Simulation summary

Q: What does RPBE give for SrNi5P2 (strontium nickel phosphide) in Immm, no. 71 (compare: mixture)?
A: The Eg (RPBE) is 0.00 eV.